Simulation summary

Na2MoF5 (C2/c) by hybrid DFT (HSE06) => theoretical direct gap Eg^dir 4.02 eV
BaRhF5 (P2_12_12_1) by DFT (r2SCAN) => C11 66.9 GPa, C12 42.9 GPa, C13 37.7 GPa, C22 84.0 GPa, C23 43.9 GPa, C33 115 GPa
HfTa2Ga (Cmcm) by DFT (r2SCAN) => bare plasma frequency ωpl 4.26 eV, Fermi velocity vF (rms) 3.91 ×10⁵ m/s, figure of merit ρ0λ 11.6 ×10⁻¹⁶ Ω m², smallest principal plasma frequency 2.77 eV, ħω_p (max) 5.62 eV, resistivity–mean free path product along the best axis 6.72 ×10⁻¹⁶ Ω m²
SrVF5 (C2/c) by r2SCAN+U => C46 -10.8 GPa
KEuGeS4 (P2_1) by r2SCAN+rVV10 => n(K 3p) per atom summed over filled states 6.0, DOS-weighted average of E − EF over occupied K 3p states -12.88 eV, n(Eu 5d) per atom summed over filled states 1.7, n(Eu 4f) per atom summed over filled states 6.4, DOS-weighted average of E − EF over occupied Eu 4f states -1.05 eV, n(Ge 4s) per atom summed over filled states 1.1
CaLa5S8 (I-4) by DFT (r2SCAN) => theoretical band gap 0.0 eV
CsRbTeF6 (P3) by DFT (r2SCAN) => formation energy -2.6 eV/atom
C2H9Cl2NNiO4 (P2_1) by r2SCAN+U+rVV10 => DOS effective mass md* of the conduction band 9.4 m_e, effective density of states in the conduction band at 300 K 7.2e+20 per cm³, energy separation to the next conduction band of the same spin 0.00 eV, E_CBM(opposite spin) − E_CBM 1.36 eV, hole effective mass 4.9 m_e, mdh* 5.1 m_e
Sr2CuAl7 (P-4m2) by DFT (r2SCAN) => CIELAB lightness 81, redness (a*) 2, yellowness (b*) -3, CIELAB chroma C* 3
PtTeSe (P3m1) by r2SCAN+rVV10 => mean atoms-in-molecules (AIM) basin volume for Pt 19.7 Å³, mean atoms-in-molecules (AIM) basin volume for Te 25.4 Å³, mean atoms-in-molecules (AIM) basin volume for Se 22.8 Å³
C14H12N6S2 (P-1) by r2SCAN+rVV10 => formation energy 0.1 eV/atom
La2FeSnO6 (R-3) by hybrid DFT (HSE06) => max. abs. magnetic moment per Fe atom (within atomic spheres) 3.49 Bohr magnetons
Ca2MgRh3 (P6_3/mmc) by DFT (r2SCAN) => Ca 3d projected DOS at the Fermi level (states/eV per Ca atom) 0.14, Rh 4d projected DOS at the Fermi level (states/eV per Rh atom) 0.77
Sc2PTe (P6_3/mmc) by DFT (r2SCAN) => DOS at the Fermi level 0.50 per eV per atom
W2MoTe4Se2 (P-6m2) by r2SCAN+rVV10 => electric field gradient Vzz at W -16.3 ×10²¹ V/m², EFG asymmetry parameter η at the W site 0.00, electric field gradient Vzz at Mo -9.01 ×10²¹ V/m², EFG asymmetry parameter η at the Mo site 0.00, unsigned quadrupole coupling constant (QCC) of Mo 4.79 MHz, highest pure quadrupole resonance frequency of molybdenum 1.44 MHz
Gd7RuI12 (R-3) by r2SCAN+rVV10 => spacing between the uppermost valence band and the next one of like spin 0.07 eV
Np2BrF6 (C2/m) by r2SCAN+U => local magnetic moment on Np 3.05 Bohr magnetons, local magnetic moment on Br -0.06 Bohr magnetons
Ni14PtCu (Amm2) by DFT (r2SCAN) => DOS at the Fermi level 1.07 per eV per atom
U2Ni3CuSi4 (P-4m2) by DFT (r2SCAN) => electric field gradient Vzz at Cu -1.18 ×10²¹ V/m², EFG asymmetry parameter η at the Cu site 0.23, unsigned quadrupole coupling constant (QCC) of Cu 6.30 MHz, highest pure quadrupole resonance frequency of copper 3.18 MHz
C2H8Cl3CuN (P-1) by hybrid DFT (HSE06) => max. abs. magnetic moment per Cu atom (within atomic spheres) 0.66 Bohr magnetons, max. abs. magnetic moment per Cl atom (within atomic spheres) 0.14 Bohr magnetons
Tl2CeCu2S4 (C2/m) by DFT (r2SCAN) => formation energy -1.0 eV/atom
InAlS2 (C2/m) by r2SCAN+rVV10 => electric field gradient Vzz at In 13.7 ×10²¹ V/m², EFG asymmetry parameter η at the In site 0.25, unsigned quadrupole coupling constant (QCC) of In 255 MHz, highest pure quadrupole resonance frequency of indium 42.4 MHz, electric field gradient Vzz at Al -0.82 ×10²¹ V/m², EFG asymmetry parameter η at the Al site 0.77
LiP5 (Pna21) by DFT (r2SCAN) => energy separation ΔE to the next valence band 0.00 eV
KMnCrF6 (P-31c) by hybrid DFT (HSE06) => max. abs. magnetic moment per Mn atom (within atomic spheres) 4.29 Bohr magnetons, max. abs. magnetic moment per Cr atom (within atomic spheres) 2.44 Bohr magnetons